Computed values

| crystal | symmetry | case | theory | result |
|---|---|---|---|---|
| In$_2$Ga$_2$N$_3$As | #25 | biaxially strained by +0.5% in the (100) plane | DFT (PBEsol) | longest N bond length in the first coordination shell 2.183 Å; (100) out-of-plane strain -0.405 % |
| Ti$_2$CN | #59 | +1.6% strain applied along the [010] axis | r2SCAN meta-GGA | longest N bond length in the first coordination shell 2.173 Å; average lateral strain -0.285 % |
| InGaAl6N8 | Pm | -2.4% uniaxial strain along [010] | DFT (PBEsol) | longest N bond length in the first coordination shell 2.131 Å; average lateral strain 0.587 % |
| In$_2$Ga$_2$AlN$_5$ | #20 | -1% strain applied along the [010] axis | DFT (PBE) | longest N bond length in the first coordination shell 2.159 Å; average lateral strain 0.363 % |
| GaAl$_2$BN$_4$ | #6 | under 3 GPa | DFT (PBE) | longest N bond length in the first coordination shell 1.996 Å; (V − V$_0$)/V$_0$ -1.398 % |
| ordered In$_{0.5}$Ga$_{0.5}$N | #26 | - | DFT (PBEsol) | longest N bond length in the first coordination shell 2.169 Å |
| Al2AsN | Cm | -1% biaxial strain in the (010) plane | r2SCAN meta-GGA | longest N bond length in the first coordination shell 2.050 Å; (010) out-of-plane strain 0.669 % |
| beta-NaFeO2-type zinc germanium nitride | - | biaxially strained by -1.5% in the (100) plane | DFT (PBE) | longest N bond length in the first coordination shell 2.050 Å; (100) out-of-plane strain 1.004 % |
| ZrTi3N4 | C2/m | +0.75% uniaxial strain along [001] | DFT (PBE) | longest N bond length in the first coordination shell 2.256 Å; average lateral strain -0.190 % |
| B$_2$NP | #38 | under 3 GPa | r²SCAN+D3(BJ) | longest N bond length in the first coordination shell 1.581 Å; (V − V$_0$)/V$_0$ -7.771 % |
| YSc4N5 | Immm | - | r2SCAN meta-GGA | longest N bond length in the first coordination shell 2.374 Å |
| ordered Ge$_{1.5}$Si$_{1.5}$N$_4$ | #6 | +1.5% strain applied along the [100] axis | DFT (PBEsol) | longest N bond length in the first coordination shell 1.854 Å; average lateral strain -0.425 % |
| Sc3Al2InN6 | C2/m | +1.5% biaxial strain in the (001) plane | DFT (PBEsol) | longest N bond length in the first coordination shell 2.385 Å; (001) out-of-plane strain -0.851 % |
| TaMo$_5$N$_6$ | #12 | +1.2% strain applied along the [010] axis | DFT (PBEsol) | longest N bond length in the first coordination shell 2.212 Å; average lateral strain -0.319 % |
| ordered W$_{0.6}$Mo$_{0.4}$N | #8 | biaxially strained by -0.5% in the (100) plane | r2SCAN meta-GGA | longest N bond length in the first coordination shell 2.244 Å; (100) out-of-plane strain 0.480 % |
| ZrTa$_2$NbN$_4$ | #65 | under 3 GPa | r2SCAN meta-GGA | longest N bond length in the first coordination shell 2.228 Å; (V − V$_0$)/V$_0$ -0.921 % |